DFT results

Q: What does SevenNet-l3i5 (machine-learned potential) give for Mn5Fe2Co3 (No. 123) (+2% biaxial strain in the (100) plane, other dimensions held)?
A: The E(ε) − E(0) is 8.991 meV atom⁻¹ and the mean biaxial stress (tension positive) is 5.665 GPa.

Q: What does PET-MAD-S 1.6+D3(BJ) (machine-learned potential) give for Sc2H2IBr3 (No. 156)?
A: The cell volume per atom is 20 Å^3/atom.

Task: estimate the MGGAC result for ScCo2Ga2 (No. 139).
Answer: electronic density of states near the Fermi level (within about 0.2 eV) 0.569 states/eV per atom

Task: estimate the MACE-MPA-0 (machine-learned potential) result for La2SnO2 (No. 139).
Answer: Hill-averaged shear modulus GH 34.62 GPa, Young's modulus (Voigt–Reuss–Hill average) 88.81 GPa, second-order elastic constant C11 129.2 GPa, second-order elastic constant C12 38.05 GPa, second-order elastic constant C13 38.60 GPa and second-order elastic constant C33 124.0 GPa